Calculated properties

Within PBEsol+SOC, zinc-blende LiF (F-43m) is found to have a calculated direct band gap of 7.697 eV. In experiments on LiF (Fm-3m), the band gap is 14.2 eV.
Cs2ZnF4 (I4/mmm) was studied in HSE06, where its calculated direct band gap equals 7.699 eV, its G<sub>H</sub> equals 13.99 GPa, its VRH-averaged elastic modulus E equals 36.21 GPa, its elastic constant C<sub>11</sub> equals 54.18 GPa, its elastic constant C<sub>12</sub> equals 24.13 GPa and its elastic constant C<sub>13</sub> equals 17.99 GPa.
LiGaSi<sub>2</sub>O<sub>6</sub> (C222, No. 21) (same cell size and shape as LiAlSi<sub>2</sub>O<sub>6</sub>) was studied in r²SCAN, where its calculated direct band gap equals 5.475 eV.
Within vdW-DF3-opt2, SnSiO4 (Cmmm) (at 15 GPa) is found to have a calculated direct band gap of 2.881 eV.
Ag<sub>3</sub>TaS<sub>3</sub>Te (R3m, No. 160) was studied in PBEsol, where its calculated direct band gap equals 2.103 eV.
ordered Sr<sub>0.5</sub>Ca<sub>0.5</sub>O<sub>2</sub> (P2/c, No. 13) was studied in HSE06, where its calculated direct band gap equals 5.233 eV.
In<sub>6</sub>P<sub>3</sub>AsSb<sub>2</sub> (P3m1, No. 156) was studied in r2SCAN0, where its calculated direct band gap equals 0.687 eV.
Within HSE06, Hf<sub>2</sub>PbSiO<sub>8</sub> (Cmm2, No. 35) is found to have a calculated direct band gap of 3.121 eV.